Simulation summary

Compound	Symmetry	Case	Functional	Remark	Result
Na2Sb2SeS3	Pm	-	LAK	-	median energy of optical transitions 4.238 eV
Ge₂PtSe₂Te₂	-	2D sheet	DFT-LDA	-	VBM depth below vacuum 5.7 eV
As₂BaMnO₈	C2/m	Hᵢ[0], 36-atom supercell, elemental reference states	GGA-PBEsol	not the ground state	defect formation enthalpy ΔH_f -0.5 eV
titanium selenide (Ti₂Se)	C2/m	(100) surface plane, 20.6 Å thick layer	HSE	-	mean density of states in a window of roughly ±0.2 eV centred on E_F 0.464 states/eV per atom
copper aluminum telluride (Cu₃AlTe₄)	P4̄3m	-	r2SCAN+rVV10	-	mean density of states in a window of roughly ±0.4 eV centred on E_F 0.463 states/eV per atom
mercury zinc selenide (Hg₂ZnSe₃)	P3m1	-	WC	-	calculated energy of the lowest unoccupied state relative to the highest occupied state 0.000 eV
rubidium rhenium iodide (Rb₂ReI₆)	Fm3̄m	(111) surface plane, 13.0 Å thick layer	HSE12	not the ground state	E_vac − E_CBM 3.8 eV
magnesium mercury selenide (MgHgSe₂)	P1	Zn_Hg (site 1 of 2), 1/8 substitution	r2SCAN+SOC	doubtful: it includes the strain energy of another functional's geometry	energy of substitution -1.0 eV
Fe₄Co intermetallic	Fmmm	(010) surface plane, 7.9 Å thick layer	HSE	-	mean density of states in a window of roughly ±0.2 eV centred on E_F 0.341 states/eV per atom; electron spin polarization in an energy window around E_F -41.28 %; largest local spin magnetic moment μ_spin 3.160 μB
potassium calcium chloride	Cmcm	Cuᵢ[0], 30-atom supercell, elemental reference states	SG4	doubtful: it includes the strain energy of another functional's geometry	defect formation enthalpy ΔH_f 3.7 eV
Zr3Au2Zn4	-	(001) film, about 14 Å thick ({10-11} on the underlying hexagonal axes), with Hg for the outermost Zn	GGA-PBEsol	-	mean density of states in a window of roughly ±0.2 eV centred on E_F 0.592 states/eV per atom
Sn3Ge5	Cm	neutral Ge vacancy (site 4 of 5), 32-atom cell, Ge-rich	WC	doubtful: it includes the strain energy of another functional's geometry	defect formation enthalpy ΔH_f 1.2 eV
BiLa₂N(100) surface	P4/nmm	11.9 Å thick layer	BLYP	-	mean density of states in a window of roughly ±0.2 eV centred on E_F 0.213 states/eV per atom
palladium vanadium telluride (PdV₂Te₆)	C2/m	2D sheet, 1-layer	r2SCAN+rVV10	-	net magnetic moment μ 0.3 Bohr magnetons per atom
magnesium cadmium mercury selenide (Mg₂CdHgSe₄)	I4̄2m	-	SCAN	doubtful: it includes the strain energy of another functional's geometry	formation energy from the elements -0.9 eV per atom
La₂Pd₆Sn intermetallic	P3̄m1	(101̄1) surface plane, 3.9 Å thick layer	r2SCAN+D3(BJ)-ATM	-	vacuum work function 3.1 eV